First-principles data

orthorhombic ZnSiN2 in Pna21, Au substituting for Si, 1 in 8 | r²SCAN | net spin moment of the cell: 3 μB | largest spin moment on one atom: 0.658 μB
(11$\bar{2}$0)-oriented trigonal PbMg$_2$F$_6$ surface in P$\bar{3}$1m, d$_{slab}$ = 10.6 Å | r²SCAN | surface energy: 0.64 J/m²
(010)-oriented monoclinic BiSO$_3$F surface in P2$_1$/m, d$_{slab}$ = 7.1 Å | DFT-LDA (remark: doubtful: it includes the strain energy of another functional's geometry) | surface energy: 0.40 J/m²
rhombohedral ordered ScP$_{0.5}$As$_{0.5}$ in R$\bar{3}$m, substitutional Se on the P site (SeP), on 1 of 13 sublattice sites | r²SCAN | lattice constant a: 3.819 Å | lattice constant c: 18.72 Å | mean distance from the doped site to its 6 nearest neighbours: 2.761 Å | change in volume per atom: 0.319 %
trigonal Ni$_2$LaMgAs$_2$ in P$\bar{3}$m1 | r²SCAN | energy of formation: -0.86 eV per atom
ZrF4 in P21/c, (001) surface, 15.3 Å film | GGA-PBEsol | electron affinity: 5.04 eV
orthorhombic Ir$_5$Ru in Cmmm | GGA-PBEsol | density of states within about 0.4 eV of the Fermi level: 0.870 states/eV per atom
hexagonal NiY$_2$As$_2$ in P6$_3$/mmc | HSE | density of states within about 0.2 eV of the Fermi level: 0.190 states/eV per atom
tetragonal Pd$_2$V$_3$ in I4/mmm, substitutional W on the vanadium site (W$_\text{V}$) (13-fold site), on 1 of 15 sublattice sites | PET-MAD-S 1.6 (machine-learned potential) | substitution energy: 0.54 eV
orthorhombic AlCoRuHf in Imm2 | HISS | volume: 14.1 Å³ per atom
Sr4Ag in I4/m | r²SCAN | density of states within about 0.2 eV of the Fermi level: 1.166 states/eV per atom
L12 Rh$_3$Ta, substitutional Sn on the Ta site (SnTa), on 1 of 8 sublattice sites | OFR2 (remark: doubtful: it includes the strain energy of another functional's geometry) | substitution energy: 1.24 eV
triclinic V$_3$S$_5$ in P1, neutral missing S atom (Va$_\text{S}$) (site 1 of 10), calculated in a cell of 32 atoms | PBEsol+DMFT | largest lasting moment of a d shell in the paramagnet: 2.421 μB | largest instantaneous moment of a d shell: 2.715 μB
monoclinic Ni$_3$Mg$_2$O$_8$ in C2/m, substitutional Cl on the O site (ClO) (next to 1 Mg and 2 Ni), on 1 of 16 sublattice sites | SCAN+rVV10 | calculated widest gap near the Fermi level: 0.251 eV | calculated gap between filled and empty levels: 0.000 eV
(001)-oriented monoclinic Pd$_2$Eu$_5$ surface in C2/c, d$_{slab}$ = 11.4 Å | GGA-PBEsol | mean distance to the nearest neighbour: 2.921 Å | distance between the film's outermost nuclei: 10.13 Å | shortest distance between two atoms: 2.758 Å
Ag2S in Cmcm, Pb substituting for Ag (6-fold site), 1 in 16 | r²SCAN | substitution energy: 0.64 eV
monoclinic La$_2$Ti$_2$O$_7$ (lanthanum dititanate) in C2/m | MACE-MPA-0 (machine-learned potential) | lowest optical phonon at the zone centre (negative if imaginary): 72.18 cm⁻¹
MgZrSb in P4/nmm, (001) surface, 14.7 Å film | r²SCAN | surface energy: 0.63 J/m²
Sc3ZrSn2N2 in P3m1, Ti substituting for Zr, 1 in 4 | HSE | substitution energy: 0.45 eV
rhombohedral Bi$_3$S$_4$ in R$\bar{3}$m, substitutional Se on the S site (SeS) (3-fold site), on 1 of 16 sublattice sites | r2SCAN+D3(BJ) | lattice constant a: 4.194 Å | lattice constant c: 36.31 Å | mean distance from the doped site to its 3 nearest neighbours: 2.836 Å | change in volume per atom: 0.685 %
LaFeCN in P4/nmm | MS1 (remark: doubtful: it includes the strain energy of another functional's geometry) | energy of formation: -0.46 eV per atom
cubic Cu$_3$Ir$_4$O$_{12}$ in Im$\bar{3}$, substitutional Sn on the Cu site (SnCu), on 1 of 6 sublattice sites | r²SCAN | density of states within about 0.4 eV of the Fermi level: 0.612 states/eV per atom
(100)-oriented tetragonal CdKAs surface in P4/nmm, d$_{slab}$ = 11.3 Å | DFT-LDA | electron affinity: 3.53 eV
Ni4Au2Cu2Ag in Cm | PBEsol+DMFT | largest lasting moment of a d shell in the paramagnet: 0.395 μB | largest instantaneous moment of a d shell: 1.009 μB | mass enhancement of the quasiparticles: 2.458